NbAlN$_{2}$ (space group #141) / DFT (PBEsol) / compression modulus: 293 GPa
Ca2AlF8 (space group C2/m) / HSE06 hybrid DFT / compression modulus: 56 GPa
Mg2AsPS6 (space group R3) / rVV10 / compression modulus: 31 GPa
Ba$_{2}$ZnSeO$_{6}$ (space group #225) / HSE06 hybrid DFT / compression modulus: 133 GPa
PtCu$_{3}$Ag$_{2}$ (space group #164) / MACE-MPA-0 (machine-learned potential) / compression modulus: 127 GPa
GeSn$_{2}$S$_{2}$Se$_{4}$ (space group #156) / rVV10 / compression modulus: 35 GPa
In$_{3}$GaAlAs$_{5}$ (space group #44) / DFT (PBEsol) / compression modulus: 61 GPa
YInSe3 (space group R3c) / SevenNet-0 (machine-learned potential) / compression modulus: 53 GPa
In$_{2}$Ga$_{3}$P$_{2}$Sb$_{3}$ (space group #160) / DFT (PBEsol) / compression modulus: 55 GPa
HfFeIrTl (space group #216) / DFT (PBEsol) / compression modulus: 199 GPa
LiAlI4 (space group I-4) / N12 (remark: doubtful: it relaxed to a cell whose proportions differ from the given one's by over 8%) / compression modulus: 2 GPa
CaZn5O6 (space group P31m) / DFT (PBEsol) / compression modulus: 130 GPa
KBC (space group #187) / DFT (PBEsol) / compression modulus: 126 GPa
Ca2Rh3Co (space group R-3m) / PET-OMat-S (machine-learned potential) / compression modulus: 107 GPa
ScHAt2 (space group P63/mmc) / rVV10 / compression modulus: 31 GPa
Na2Li2ZrO4 (space group C2/m) / DFT (PBEsol) / compression modulus: 71 GPa